Crystal	Symmetry	Method	Remark	Energy of formation [eV per atom]	experimental value
niobium titanium selenide (NbTi₂Se₆)	R3̄, rhombohedral	LDA	doubtful: it includes the strain energy of another functional's geometry	-1.04	-
CaHfF6	Fm-3m	r2SCAN-L	-	-4.01	-
Pb₄O₂F₂IBr	Cmm2, orthorhombic	SevenNet-0+D3(BJ) (machine-learned potential)	-	-1.58	-
La₄Ga₂Si₃Ge₃	C2, monoclinic	r2SCAN+SOC	-	-0.78	-
potassium thorium tin sulfide (K₂ThSnS₄)	P2/m, monoclinic	rev-vdW-DF2	-	-1.53	-
lithium barium antimonide (Li₄BaSb₂)	R3̄m, rhombohedral	LDA	doubtful: it includes the strain energy of another functional's geometry	-0.83	-
Ta3Mo5	Im-3m	r2SCAN	-	-0.17	-
TiRuAuSn intermetallic	I4̄m2, tetragonal	HSE06	doubtful: it includes the strain energy of another functional's geometry	-0.31	-
Ti₃NbCN₃	R3m, rhombohedral	PET-MAD-S 1.6 (machine-learned potential)	-	-1.62	-
calcium silver sulfide (CaAg₂S₂)	I4/mmm, tetragonal	WC	-	-0.75	-
InBi	P4/nmm	r2SCAN	-	-0.03	-
Li₂ZnSnSTe₃	Cm, monoclinic	PBEsol	-	-0.59	-
titanium zinc indium oxide (Ti₄ZnInO₂)	P6̄m2, hexagonal	r2SCAN	-	-1.43	-
LaCuIn₃ intermetallic	I4mm, tetragonal	PBEsol	-	-0.40	-
Pt₃Cd₂Cu intermetallic	P3̄m1, trigonal	HSE06	-	-0.23	-
YZr₃Al₈ intermetallic	R3m, rhombohedral	HSE06	-	-0.59	-
CaHfNi2	P4/mmm	r2SCAN+rVV10	-	-0.25	-
BeZnPbSiAs₄	I4̄, tetragonal	LDA	doubtful: it includes the strain energy of another functional's geometry	-0.06	-
Ir₅Rh₃ intermetallic	P4/mmm, tetragonal	SevenNet-l3i5 (machine-learned potential)	-	-0.02	-
beryllium cadmium zinc selenide (Be₂CdZn₂Se₅)	R3m, rhombohedral	SevenNet-l3i5 (machine-learned potential)	-	-0.68	-
magnesium sulfate	I4₁/amd, tetragonal	LDA	-	-2.26	MgSO4 (Cmcm): formation enthalpy -1284.9 kJ/mol (298 K)
Zr3Rh6Fe2Co	C2/m	PET-OMat-S (machine-learned potential)	not the ground state	-0.49	-
W₂SiGe	P2/m, monoclinic	r2SCAN	-	0.42	-
In₅Ga₂As₃Bi₄	R3m, rhombohedral	optB86b-vdW	doubtful: it includes the strain energy of another functional's geometry	0.01	-